{"formula": "macedonite (PbTiO₃)", "case": "Be incorporated on the Ti sublattice (Be_{Ti})", "xc": "r²SCAN with HSE06 band edges", "remark": "a further charge may be stable", "highest stable charge [e]": 0.00, "lowest stable charge [e]": -2}
{"formula": "wurtzite BeO", "sg": "P63mc", "case": "K on Be's site", "xc": "HSE06 hybrid DFT", "remark": "a further charge may be stable; not checked against measurements", "highest stable charge [e]": 1, "lowest stable charge [e]": -1}
{"formula": "tetragonal MgZnSe₂", "sg": "P4̄m2", "case": "Fe interstitial defect (Feᵢ), an ordered alloy", "xc": "r²SCAN+rVV10 with HSE06 band edges", "remark": "a lower state may be missing; a charge may not be stable", "highest stable charge [e]": 3}
{"formula": "cubic Al₄Sb₃As", "sg": "P4̄3m", "case": "Fe incorporated on the Al sublattice (Fe_{Al}), an ordered alloy", "xc": "r²SCAN+rVV10 with HSE06 band edges", "remark": "this method missed its lab check", "highest stable charge [e]": 0.00, "lowest stable charge [e]": -1}
{"formula": "rhombohedral Bi₂Se₃", "case": "Al interstitial defect (Alᵢ)", "xc": "DD-RSH-CAM", "remark": "a further charge may be stable; a lower state may be missing; this method missed its lab check", "highest stable charge [e]": 3, "lowest stable charge [e]": 0.00}
{"formula": "tetragonal GaAlSb₂", "sg": "P4̄m2", "case": "Ir incorporated on the Ga sublattice (Ir_{Ga}), an ordered alloy", "xc": "HSE06 hybrid DFT", "remark": "a lower state may be missing", "highest stable charge [e]": 1}
{"formula": "GaAl3P4", "sg": "P-43m", "case": "Sr on Al's site, an ordered alloy", "xc": "r²SCAN with HSE06 band edges", "remark": "this method missed its lab check", "highest stable charge [e]": 1, "lowest stable charge [e]": -1}
{"formula": "Ge4Se3S", "sg": "P-1", "case": "Ir on Ge's site, an ordered alloy, on the 2i site with 1 S + 2 Se neighbours at a mean 2.53 Å", "xc": "HSE06 hybrid DFT", "highest stable charge [e]": 1}
{"formula": "cubic MgZn₇Se₈", "sg": "F4̄3m", "case": "Cl incorporated on the Se sublattice (Cl_{Se}), an ordered alloy, on the 16e site with 3 Zn + 1 Mg neighbours at a mean 2.47 Å", "xc": "DD-RSH-CAM", "remark": "this method missed its lab check", "highest stable charge [e]": 1, "lowest stable charge [e]": 0.00}
{"formula": "tetragonal InAlP₂", "sg": "P4̄m2", "case": "C incorporated on the In sublattice (C_{In})", "xc": "DD-RSH-CAM", "remark": "this method missed its lab check", "highest stable charge [e]": 1, "lowest stable charge [e]": -1}
{"formula": "CuAu-ordered GaAlAs₂", "case": "vanadium incorporated on the Ga sublattice, an ordered alloy", "xc": "HSE06 hybrid DFT", "remark": "this method missed its lab check", "highest stable charge [e]": 0.00, "lowest stable charge [e]": -1}
{"formula": "monoclinic ScAl₇N₈", "sg": "Cm", "case": "Sr incorporated on the Sc sublattice (Sr_{Sc}), an ordered alloy", "xc": "r²SCAN with HSE06 band edges", "remark": "a further charge may be stable; this method missed its lab check", "highest stable charge [e]": 1, "lowest stable charge [e]": -1}
{"formula": "orthorhombic Si₂CN₄", "sg": "Aea2", "case": "Cr incorporated on the Si sublattice (Cr_{Si})", "xc": "DD-RSH-CAM", "remark": "a charge may not be stable; the carriers may be the host's own; this method missed its lab check", "highest stable charge [e]": 2, "lowest stable charge [e]": -4}
{"formula": "cubic Zn₄SeS₃", "sg": "P4̄3m", "case": "P incorporated on the S sublattice (P_{S}), an ordered alloy", "xc": "HSE06 hybrid DFT", "remark": "not checked against measurements", "highest stable charge [e]": 1, "lowest stable charge [e]": -1}
{"formula": "HfZrO4", "sg": "P-1", "case": "Sc on Zr's site, an ordered alloy", "xc": "HSE06 hybrid DFT", "remark": "not checked against measurements", "highest stable charge [e]": 2, "lowest stable charge [e]": -1}
{"formula": "an adatom of N on free-standing monolayer ZrNCl (β)", "xc": "HSE06 hybrid DFT", "remark": "a further charge may be stable", "highest stable charge [e]": 1, "lowest stable charge [e]": 0.00}
{"formula": "hexagonal CdS", "case": "Re incorporated on the Cd sublattice (Re_{Cd})", "xc": "HSE06 hybrid DFT", "highest stable charge [e]": 3, "lowest stable charge [e]": 0.00}
{"formula": "rutile GeO₂", "case": "K interstitial defect (Kᵢ)", "xc": "DD-RSH-CAM", "remark": "a lower state may be missing; this method missed its lab check", "highest stable charge [e]": 1, "lowest stable charge [e]": 0.00}
{"formula": "monoclinic BiSbTe₃", "sg": "P2/m", "case": "Pd incorporated on the Bi sublattice (Pd_{Bi}), an ordered alloy", "xc": "DD-RSH-CAM", "remark": "this method missed its lab check", "highest stable charge [e]": 0.00}
{"formula": "cubic Mg₃CdTe₄", "sg": "P4̄3m", "case": "O incorporated on the Te sublattice (O_{Te}), an ordered alloy", "xc": "r²SCAN+rVV10 with HSE06 band edges", "remark": "a charge may not be stable", "highest stable charge [e]": 1, "lowest stable charge [e]": -2}
{"formula": "luzonite Ga₃AlAs₄", "sg": "P4̄3m", "case": "Ru interstitial defect (Ruᵢ), an ordered alloy", "xc": "r²SCAN with HSE06 band edges", "remark": "a lower state may be missing", "highest stable charge [e]": 2, "lowest stable charge [e]": 0.00}
{"formula": "ordered Mg0.5Zn0.5O", "sg": "Pmc2_1", "case": "boron replacing zinc, ordered alloy", "xc": "r²SCAN with HSE06 band edges", "remark": "this method missed its lab check", "highest stable charge [e]": 1, "lowest stable charge [e]": 0.00}
{"formula": "MgAl2O4 spinel", "sg": "Fd-3m", "case": "Sb on Al's site", "xc": "r²SCAN with HSE06 band edges", "highest stable charge [e]": 2}
{"formula": "ZB InP", "case": "N interstitial defect (Nᵢ)", "xc": "DD-RSH-CAM", "remark": "a lower state may be missing; a charge may not be stable; this method missed its lab check", "highest stable charge [e]": 2}
{"formula": "Te-I", "case": "Au interstitial defect (Auᵢ)", "xc": "HSE06 hybrid DFT", "remark": "a lower state may be missing; a further charge may be stable; this method missed its lab check", "highest stable charge [e]": 1, "lowest stable charge [e]": 0.00}
{"formula": "1T-HfS₂", "sg": "P3̄m1", "case": "N interstitial defect (Nᵢ)", "xc": "HSE06 hybrid DFT", "remark": "a lower state may be missing; this method missed its lab check", "highest stable charge [e]": 1, "lowest stable charge [e]": -1}
{"formula": "YAG (Y3Al5O12)", "sg": "Ia-3d", "case": "interstitial Ni", "xc": "r²SCAN with HSE06 band edges", "remark": "a lower state may be missing; a further charge may be stable; the carriers may be the host's own; a charge may not be stable", "highest stable charge [e]": 4}
{"formula": "cubic InAl₃As₄", "sg": "P4̄3m", "case": "K incorporated on the Al sublattice (K_{Al}), an ordered alloy", "xc": "DD-RSH-CAM", "highest stable charge [e]": 1, "lowest stable charge [e]": -2}
{"formula": "tetragonal HfSiO₄", "sg": "I4₁/amd", "case": "Co interstitial defect (Coᵢ)", "xc": "HSE06 hybrid DFT", "remark": "a lower state may be missing; this method missed its lab check", "highest stable charge [e]": 3, "lowest stable charge [e]": -3}
{"formula": "cubic perovskite SrTiO₃", "case": "As incorporated on the O sublattice (As_{O})", "xc": "r²SCAN with HSE06 band edges", "remark": "a further charge may be stable; this method missed its lab check", "highest stable charge [e]": 7}
{"formula": "cubic BP", "case": "Br incorporated on the P sublattice (Br_{P})", "xc": "HSE06 hybrid DFT", "remark": "a further charge may be stable", "highest stable charge [e]": 2, "lowest stable charge [e]": 0.00}
{"formula": "Al2SbAs", "sg": "P-4m2", "case": "Na on Al's site, an ordered alloy", "xc": "r²SCAN+rVV10 with HSE06 band edges", "remark": "a further charge may be stable", "highest stable charge [e]": -1, "lowest stable charge [e]": -2}